DFT results

| Compound | Symmetry | Functional | Result |
|---|---|---|---|
| LiSrGaN₂ | C2/m | r2SCAN meta-GGA | electrons per atom (filled shells, Ga 4s) 0.8; band centre from the valence band top (filled shells, Ga 4s) -7.24 eV; electrons per atom (filled shells, Ga 4p) 1.2; band centre from the valence band top (filled shells, Ga 4p) -3.04 eV; electrons per atom (filled shells, N 2p) 4.5; band centre from the valence band top (filled shells, N 2p) -1.74 eV |
| Hf₆CoTe₂ | P6̄2m | r2SCAN meta-GGA | electrons per atom (filled shells, Te 5p) 4.1; band centre from the Fermi level (filled shells, Te 5p) -5.52 eV |
| Rb₃K₂NaI₆ | C2/m | r2SCAN+rVV10 | electrons per atom (filled shells, Rb 4p) 6.0; band centre from the valence band top (filled shells, Rb 4p) -9.47 eV; electrons per atom (filled shells, K 3p) 6.0; band centre from the valence band top (filled shells, K 3p) -12.23 eV; electrons per atom (filled shells, I 5p) 5.7; band centre from the valence band top (filled shells, I 5p) -0.57 eV |
| C₁₀H₁₀Cl₄I₂N₂O₂U | C2/m | r2SCAN+rVV10 | electrons per atom (filled shells, N 2p) 3.4; band centre from the valence band top (filled shells, N 2p) -6.88 eV; electrons per atom (filled shells, H 1s) 0.6; band centre from the valence band top (filled shells, H 1s) -6.32 eV; electrons per atom (filled shells, U 6d) 1.8; band centre from the valence band top (filled shells, U 6d) -2.90 eV |
| MgNiGe2 | P4/nmm | r2SCAN meta-GGA | electrons per atom (filled shells, Ni 3d) 9.0; band centre from the Fermi level (filled shells, Ni 3d) -2.26 eV; electrons per atom (filled shells, Ge 4s) 1.5; band centre from the Fermi level (filled shells, Ge 4s) -8.77 eV; electrons per atom (filled shells, Ge 4p) 3.1; band centre from the Fermi level (filled shells, Ge 4p) -3.86 eV |
| K₃Au₃Sb₂ | R3̄m | r2SCAN+rVV10 | electrons per atom (filled shells, K 3p) 6.0; band centre from the valence band top (filled shells, K 3p) -14.50 eV; electrons per atom (filled shells, Au 5d) 9.8; band centre from the valence band top (filled shells, Au 5d) -3.68 eV; electrons per atom (filled shells, Sb 5s) 1.7; band centre from the valence band top (filled shells, Sb 5s) -8.64 eV |
| Sc₇Al₃ | Immm | r2SCAN meta-GGA | electrons per atom (filled shells, Sc 3d) 1.8; band centre from the Fermi level (filled shells, Sc 3d) -1.19 eV; electrons per atom (filled shells, Al 3p) 2.8; band centre from the Fermi level (filled shells, Al 3p) -1.83 eV |
| SrYb(CN₂)Cl₂ | Cm | r2SCAN meta-GGA | electrons per atom (filled shells, Yb 5d) 0.9; band centre from the valence band top (filled shells, Yb 5d) -6.81 eV; electrons per atom (filled shells, Yb 4f) 13.9; band centre from the valence band top (filled shells, Yb 4f) -0.08 eV; electrons per atom (filled shells, C 2p) 1.9; band centre from the valence band top (filled shells, C 2p) -8.26 eV |
| Mg2CuAuBi2 | Pm | r2SCAN meta-GGA | electrons per atom (filled shells, Bi 6p) 4.2; band centre from the Fermi level (filled shells, Bi 6p) -3.43 eV |
| LaAl₁₂O₁₉ | P6₃mc | r2SCAN meta-GGA | electrons per atom (filled shells, O 2p) 4.5; band centre from the Fermi level (filled shells, O 2p) -8.84 eV |
| Y₈Ge₃AsTe₄ | R3̄m | r2SCAN+rVV10 | electrons per atom (filled shells, Y 4d) 2.0; electrons per atom (filled shells, Ge 4s) 1.4; band centre from the Fermi level (filled shells, Ge 4s) -8.20 eV; electrons per atom (filled shells, Ge 4p) 3.3; band centre from the Fermi level (filled shells, Ge 4p) -1.74 eV; electrons per atom (filled shells, As 4s) 1.5 |
| Pb2Ga(SeO3)2BrF2 | P21 | r2SCAN meta-GGA | electrons per atom (filled shells, O 2p) 4.8; band centre from the valence band top (filled shells, O 2p) -3.01 eV; electrons per atom (filled shells, F 2p) 5.6; band centre from the valence band top (filled shells, F 2p) -3.57 eV |